Simulation summary

LiNbO3-type O$_{3}$SnZn, +0.75% biaxial strain in the (11-20) plane by HSE06 => atomic volume 11.4 Å³ per atom
Al$_{4}$CoIrRh (Amm2, orthorhombic) by HSE06 => atomic volume 14.0 Å³ per atom
Cu$_{2}$Te$_{4}$TiZn (Aem2, orthorhombic) by MACE-MPA-0 (machine-learned potential) => atomic volume 28.5 Å³ per atom
Ba$_{2}$NbO$_{6}$Ta (P4/mmm, tetragonal) by N12 => atomic volume 13.4 Å³ per atom